First-principles data

formula & symmetry & system & method & remark & result \\
\hline
orthorhombic NbMoB & Cmcm, orthorhombic & - & r2SCAN meta-GGA & - & net spin moment 0.00 μ_B/atom \\
triclinic AuPS4 & P-1, triclinic & - & r2SCAN+rVV10 & no self-trapped carrier was found & self-trapping energy for holes 0.00 eV \\
FeB-type YCu & - & (301) face & r2SCAN meta-GGA & - & WF 3.25 eV \\
cubic Nb6Co16Ge7 & Fm-3m, cubic & (111) face & r2SCAN meta-GGA & - & r2SCAN E_ads(H2O, molecular) -0.92 eV \\
hexagonal SrIn2As2 & P63/mmc, hexagonal & (10-11) face & r2SCAN meta-GGA & - & surface energy γ 0.73 J m-2 \\
CeAgAs2 & P4/nmm & - & r2SCAN+rVV10 & - & density ρ 7.74 g/cm3; decomposition energy ΔE_d (compound minus competing phases) -49 meV/atom; E_coh 4.32 eV/atom; DOS at the Fermi level 0.79 per eV per atom \\
wolframite-type MnMoO4 & P2/c & neutral Mn vacancy, Mn-rich & r2SCAN+U & - & E_f 5.17 eV \\
gamma-silicon nitride & - & - & HSE06 hybrid DFT & - & HSE06 Fermi surface complexity factor for electrons 2.3; smallest principal electron effective mass (HSE06) 0.40 m₀; HSE06 conduction-band effective mass in the heavy-mass direction 0.40 m₀; minimum vertical separation between the two lowest conduction bands near the CBM (HSE06) 0.01 eV; assured electron Fermi-surface complexity factor N_v*K* at the HSE06 level 2.3; assured HSE06 electron DOS effective mass 0.69 m₀ \\